DFT results

When Sc2LiAgHf2Se8 (Imm2, orthorhombic) is calculated with HSE06 hybrid DFT, the volume per atom is 24.7 A^3/atom.
When BaZrP2 (R-3m, rhombohedral) is calculated with DFT (PBEsol), the bulk modulus B is 77 GPa.
We ran r2SCAN meta-GGA on a neutral Ru-on-Al antisite defect (Ru_Al) (site 2 of 3) in Ru2CoNi2Al3 (R3m, rhombohedral) (calculated in a cell of 32 atoms) and found that its average outward displacement of the defect's nearest neighbors is 0.050 Å and its maximum host-atom displacement Δr_max is 0.128 Å.
We ran r²SCAN+D3(BJ) on a nanosheet of V2S (P4/nmm, tetragonal) (N = 3 layers) and found that its cleaving energy is 0.94 J/m².
When TaPd6Al (P4/mmm, tetragonal) is calculated with DFT (PBEsol), the DOS near E_F (about ±0.4 eV) is 0.212 states/eV per atom.
When Pb4SnSSe4 (C2/m, monoclinic) is calculated with r2SCAN meta-GGA, the volume per atom is 28.5 A^3/atom.
When a neutral O vacancy (site 4 of 4) in Ba2SrTi3O9 (Cmm2) (30-atom cell) is calculated with PBEsol+U, the net magnetic moment of the simulation cell (spin only) is 2 μB and the maximum local spin moment is 0.426 μB.
When a neutral In-site vacancy (V_In) (site 1 of 5) in ordered In0.625Al0.375Sb (Cm, monoclinic) (relative to the pure elements, supercell of 48 atoms) is calculated with DFT (PBEsol), the formation energy E_f is 2.03 eV.